Q: What does r2SCAN0 give for rhombohedral La2ScAlO6 (No. 148) (remark: doubtful: it includes the strain energy of another functional's geometry)?
A: The mixing enthalpy with respect to R-3c LaAlO3 and R-3c LaScO3 is 11.21 meV/atom.